DFT results

Cs3ZnCl5 (I4/mcm) | r²SCAN | shear modulus: 8 GPa | Young's modulus: 20 GPa